{"compound": "SrRh2B2N", "space_group": "I4/mmm", "system": "neutral B-on-N antisite, 30-atom cell", "method": "PBEsol", "DOS within ~0.4 eV of E_F [states/eV per atom]": 0.336}